Crystal & Symmetry & Case & Method & Result \\
\hline
GaAgAu$_2$Sc$_4$ & R$\bar{3}$m, #166 & - & r²SCAN+D3(BJ)-ATM+SOC & DOS near E$_F$ (about ±0.4 eV) 0.718 states/eV per atom \\
Ti$_2$Zr$_3$Hf$_3$N$_8$ & Cm, #8 & - & OFR2 & DOS near E$_F$ (about ±0.4 eV) 0.370 states/eV per atom \\
CuPt$_3$Ca$_2$ & R$\bar{3}$m, #166 & copper-site cobalt (Co$_{\mathrm{Cu}}$), 1 out of 4 & optB86b-vdW & DOS near E$_F$ (about ±0.4 eV) 0.575 states/eV per atom; spin polarisation of the electronic states near the Fermi level -12.87 %; net μ$_{spin}$ per cell 2.174 Bohr magnetons; max. atomic spin moment m$_s$ 1.542 Bohr magnetons \\
Ru$_3$As$_2$ & P$\bar{3}$m1, #164 & - & N12 & DOS near E$_F$ (about ±0.4 eV) 0.729 states/eV per atom \\
Ga$_2$Pd$_5$Ba & Immm, #71 & - & r²SCAN+SOC & DOS near E$_F$ (about ±0.4 eV) 0.300 states/eV per atom \\
Cu$_4$Ti$_3$ & I4/mmm, #139 & titanium-site scandium (Sc$_{\mathrm{Ti}}$) (10-fold site), 1 out of 15 & DFT-PBEsol & DOS near E$_F$ (about ±0.4 eV) 0.581 states/eV per atom; spin polarisation of the electronic states near the Fermi level 1.88 %; net μ$_{spin}$ per cell 0.808 Bohr magnetons; max. atomic spin moment m$_s$ 0.158 Bohr magnetons \\
palladium silicide & Fm$\bar{3}$m, #225 & silicon-site gallium (Ga$_{\mathrm{Si}}$), 1 out of 8 & revTPSS & DOS near E$_F$ (about ±0.4 eV) 0.448 states/eV per atom \\
MgTaRh2 & P4/mmm & W substituting for Ta, 1 in 8 & DFT-PBEsol & DOS near E$_F$ (about ±0.4 eV) 0.560 states/eV per atom \\
CaPt2 & P63/mmc & - & DFT-PBEsol & DOS near E$_F$ (about ±0.4 eV) 0.578 states/eV per atom \\
VTi$_2$HfSe$_8$ & - & selenium-site chlorine (Cl$_{\mathrm{Se}}$) (next to 1 Hf and 2 Ti) in a sheet, 1 out of 16 & DFT-PBEsol & DOS near E$_F$ (about ±0.4 eV) 0.427 states/eV per atom; spin polarisation of the electronic states near the Fermi level 40.78 %; net μ$_{spin}$ per cell 3.298 Bohr magnetons; max. atomic spin moment m$_s$ 1.230 Bohr magnetons \\
Re$_2$Mo$_2$S$_5$Te$_3$ & Pm, #6 & sulfur-site arsenic (As$_{\mathrm{S}}$) (site 4 of 5), 1 out of 10 & DFT-r2SCAN & DOS near E$_F$ (about ±0.4 eV) 0.379 states/eV per atom \\
PtMo$_2$Nb & P4$_2$/mmc, #131 & molybdenum-site tantalum (Ta$_{\mathrm{Mo}}$), 1 out of 16 & DFT-r2SCAN & DOS near E$_F$ (about ±0.4 eV) 1.024 states/eV per atom \\
Ni$_3$RuY$_2$P$_4$ & P$\bar{4}$m2, #115 & - & DFT-PBEsol & DOS near E$_F$ (about ±0.4 eV) 0.424 states/eV per atom \\
Pd$_5$Ti$_2$Zr & Imm2, #44 & - & DFT-HSE06 & DOS near E$_F$ (about ±0.4 eV) 0.466 states/eV per atom \\
Mo$_2$Ta$_2$Se$_5$Te$_3$ & P1, #1 & - & rev-vdW-DF2 & DOS near E$_F$ (about ±0.4 eV) 0.433 states/eV per atom \\
Ni$_4$CoFeS$_8$ & I$\bar{4}$m2, #119 & - & DFT-HSE06 & DOS near E$_F$ (about ±0.4 eV) 0.332 states/eV per atom \\